DFT results

According to r2SCAN, orthorhombic Rh5PdZn6 (Cmmm, #65) has a formation energy of -0.48 eV per atom.
At the r2SCAN level, cubic ScAgZnGa (F-43m, #216) shows a formation energy of -0.31 eV per atom.
At the r2SCAN level, tetragonal Ho5Ni2Sb (I4/mcm, #140) shows a formation energy of -0.60 eV per atom.
At the r2SCAN level, orthorhombic Sc2PtB6 (Pbam, #55) shows a formation energy of -0.67 eV per atom.
According to r2SCAN+rVV10, monoclinic C4H7LiO6 (P21/c, #14) has a formation energy of -0.97 eV per atom.
At the r2SCAN level, orthorhombic Sc3Ni (Pnma, #62) shows a formation energy of -0.26 eV per atom.
At the r2SCAN+U level, monoclinic Ba3FeSb2O6 (C2/m, #12) shows a formation energy of -2.13 eV per atom.
At the r2SCAN level, tetragonal Ca2NiCu3Sb4 (P-4m2, #115) shows a formation energy of -0.43 eV per atom.
At the r2SCAN level, monoclinic Ac2Fe2Ge2C (C2/m, #12) shows a formation energy of -0.45 eV per atom.
At the r2SCAN level, LaRhZn3 (P21/m) shows a formation energy of -0.46 eV per atom.
According to r2SCAN+U+rVV10, triclinic PbInTiI6 (P1, #1) has a formation energy of -0.72 eV per atom.
According to r2SCAN+rVV10, trigonal AuTeSe (P3m1, #156) has a formation energy of -0.03 eV per atom.